LAK on r2SCAN geometries run on Ga-Zn-O in the amorphous phase (Ga:Zn at. ratio 5:1), Ga atom (bonded to 5 O at 1.82 to 2.06 Å), no defects, quench #8 (remark: such values missed their lab check; a learned potential made the glass) finished: ⁷¹Ga quadrupole coupling constant (C_Q) = 14.7 MHz
HSE06 on r2SCAN geometries run on In-Ga-O in the amorphous phase (In:Ga at. ratio 2:1), O atom (bonded to 3 In and 1 Ga; 2.99 Å from the defect) at interstitial H (charge -1; as H on metal; nearest metals Ga at 1.6 Å, In at 2.3 Å, In at 2.9 Å, In at 3.5 Å and In at 3.6 Å) (remark: such values missed their lab check; a learned potential made the glass; usually not the lowest form at this charge; includes a lasting rearrangement of the glass) finished: ¹⁷O quadrupole coupling C_Q (eQV_zz/h) = -2.89 MHz
HSE06 run on beta-N4Si3, Ag(i) defect, charge -2, spin 1/2, about Cs symmetry, nucleus: Si with 4 N at 1.80 to 1.92 Å and 1 Si at 2.37 Å, with the most spin, mean of 2 alike (remark: this charge is never the stable one) finished: Voronoi spin population of the atom = 0.187 electrons, site-projected net spin of s character (PAW sphere) = 0.017 electrons, p-projected spin magnetization within the atom's PAW sphere = 0.052 electrons, d-orbital spin population in the atom's PAW sphere = 0.027 electrons
HSE06 on r2SCAN geometries run on In-Zn-O in the amorphous phase (In:Zn at. ratio 5:1), O atom (bonded to 4 In; 3.49 Å from the defect) at interstitial H (charge +1; as a hydroxyl; nearest metals Zn at 2.5 Å, Zn at 2.5 Å, In at 2.7 Å, In at 2.7 Å and In at 2.8 Å) (remark: such values missed their lab check; a learned potential made the glass) finished: ¹⁷O quadrupole coupling C_Q (eQV_zz/h) = 2.25 MHz
r2SCAN run on bulk GaP (F-43m) in which Zn substitutes for 6.25% of the Ga (N_Zn = 1.5×10²¹ cm⁻³), periodic neutral impurities, r2SCAN lattice of the undoped host (remark: the same calculation in HSE06 missed its lab check) finished: relative spin-orbit correction to the hole conductivity mass (host bands held rigid, equal hole density) = 3 %
HSE06 run on monoclinic O2Zr, C(O)–Ta(Zr) pair, charge 0, spin 1/2, on the O site with 4 Zr at a mean 2.21 Å, about C1 symmetry, nucleus: Ta with 6 O at 1.95 to 2.28 Å and 1 C at 2.04 Å, part of the defect, 2.04 Å from the atom with the most spin (remark: transition-metal guests' couplings missed their lab check; this charge is never the stable one; the PAW potential made test molecules' isotropic parts too large; the isotropic part lacks core polarization; in a test radical the isotropic part was over 25% off the all-electron value) finished: isotropic hyperfine coupling constant of ¹⁸¹Ta = -64.4 MHz
DD-r2SCAN run on α-Al2O3 in R-3c, interstitial Ir, in its lowest form at each charge (remark: not checked against measurements) finished: V_rel (q = +1, E_F = VBM) = 19.6 Å3, relaxation volume for q = +1, E_F at the CBM = 27.7 Å3, biaxial strain coefficient of the formation energy ((001) plane, tensile strain positive) in charge state +1, Fermi energy at the valence-band maximum = -372 meV/%, rate of change of the formation energy with uniaxial-stress tensile strain along [100], q = +1, Fermi energy at the valence band edge, lowest value over orientations = -174 meV/%, max ∂E_form/∂ε for [100] uniaxial stress, tension positive, maximum taken over orientations, charge state q = +1, ε_F = VBM = -104 meV/%
HSE06 run on zinc-blende SZn in F-43m, No. 216, v(Zn)-mediated In(Zn) diffusion, path: the lowest for long-range travel, charge -1 (remark: a rival form or path lies close; not checked against measurements) finished: migration volume ΔV_m = ∂E_m/∂P = 3.3 Å3, rate of change of the diffusion barrier with equibiaxial tensile strain in the (001) plane, lowest value over orientations = -43 meV/%, rate of change of the diffusion barrier with equibiaxial tensile strain in the (001) plane, highest value over orientations = 47 meV/%, minimum strain derivative of the migration barrier over orientations, uniaxial stress along [110] (tensile strain positive) = -24 meV/%, highest change in migration barrier per unit tensile strain over all orientations, uniaxial stress along [110] = 44 meV/%
HSE06 run on wurtzite GaN in P63mc, Tc on Ga's site, charge +1, spin 1/2, about Cs symmetry finished: spin population summed over all Ga atoms = 0.06 electrons, spin population summed over all N atoms = 0.15 electrons, spin population summed over all Tc atoms = 0.79 electrons
PBE0-D3(BJ) on r2SCAN+rVV10 geometries run on glassy HfSiO4, reaction Hf-O + H2S → Hf-SH + H-O of one molecule with one Hf-O bond, attack at Hf in 6-fold O coordination, leaving O attached to 1 Si and 1 Hf with a bond angle of 164°, at one 2 Å bond selected for a low-energy TS (remark: a learned potential made the glass; the attacked bond doesn't fully break) finished: calculated Γ-point electronic gap of the cell in the reaction's final state = 5.81 eV
harmonic transition-state theory on RPBE//rev-vdW-DF2 run on reaction H2* → 2 H* on Si-terminated TaSi2(10-12) precovered with 15.7 H per nm², lateral cell area: 1.53 nm² (remark: the surface itself rearranges; the layer rearranges into a lower form than its reference; the layer has a lower arrangement that the search missed; counts from the reactant's rearranged layer; the search may have missed a lower arrangement of the layer; DFT didn't follow the whole path) finished: base-10 logarithm of the forward reaction rate constant in s⁻¹ at 200 °C = -3.1, base-10 logarithm of the forward reaction rate constant in s⁻¹ at 300 °C = -0.9, base-10 logarithm of the forward reaction rate constant in s⁻¹ at 400 °C = 0.6
RPBE//rev-vdW-DF2 run on Rh(hfac)(CO)2 adsorbed on Rh(211) precovered with 5.6 O per nm², 1.78 nm² cell, hfac: hexafluoroacetylacetonate (remark: the same calculation in rev-vdW-DF2 missed its lab check on clean surfaces; it binds differently on the clean surface) finished: ΔE_ads relative to the clean surface (positive = weaker adsorption) = 1.64 eV